Simulation summary

Task: estimate the r²SCAN result for ilmenite-type ZnGeO3 (R-3) (remark: without LO-TO splitting).
Answer: highest Γ-point phonon frequency 702 1/cm

Task: estimate the r²SCAN result for Nb₂FeCo₃ (P6₃/mmc, hexagonal).
Answer: integrated solar absorptance A_sol of an optically flat surface 35 %, luminous transmittance in daylight (10 nm film) 14 %, localised surface plasmon Q factor (−ε_1/ε_2) for 633 nm light 0.15, 633 nm reflectivity 64 %, avg. imaginary dielectric constant from band-to-band transitions (800–2500 nm) 61.1 and average C_abs/V of a small sphere in water (λ = 700–1350 nm) 3.2 μm² per μm³

Task: estimate the r²SCAN result for the (0 0 1) surface of Zr₅Os (C2/m, monoclinic).
Answer: WF 3.59 eV

Task: estimate the r²SCAN result for Sc₂GeSe (Cmcm, orthorhombic).
Answer: bulk modulus 90 GPa

Task: estimate the r²SCAN result for Zn2TiON2 (P21).
Answer: modulus of rigidity (G) 55 GPa and Young's modulus 147 GPa

Q: What does r2SCAN, with independent particles give for ScPtSn (P-62c, hexagonal)?
A: The extinction coefficient κ of the film at a wavelength of 365 nm is 2.70 and the n (film, λ = 365 nm) is 2.78.

Task: estimate the r²SCAN result for byströmite (magnesium antimonate).
Answer: D_calc 5.99 g/cm3, energy relative to competing phases -139 meV/atom and E_coh 4.60 eV atom⁻¹
As measured, it has a density of 5.7 g/cm³ (bystromite).

Q: What does HSE06 give for AgMg₂GaTe₄ (I-4, tetragonal)?
A: The E_form is -0.71 eV atom⁻¹.